First-principles data

## Hg4S2SeTe (P3m1)
MACE-MPA-0 (machine-learned potential) results
polycrystalline shear modulus in the Voigt-Reuss-Hill approximation: 13.26 GPa
Young's modulus (Voigt–Reuss–Hill average): 35.84 GPa
C11: 57.46 GPa
C12: 33.66 GPa
C13: 27.41 GPa
C33: 70.83 GPa

## TaTi3Se8 (P-3m1)
GFN1-xTB (tight binding) results
remark: doubtful: it relaxed to a cell whose proportions differ from the given one's by over 8%; without LO-TO splitting
highest Γ-point phonon frequency: 269 1/cm

## RuSbAs (Pmn21), -1% isotropic strain within the (010) plane
DFT-PBE results
first-shell As bond distance (max.): 2.703 Å
perpendicular strain ε⊥ along the (010) normal: 0.430 %

## ordered In0.5Ga0.5Se0.5Te0.5 (Cm), -0.5% isotropic strain within the (100) plane
DFT-PBEsol results
theoretical Eg: 0.00 eV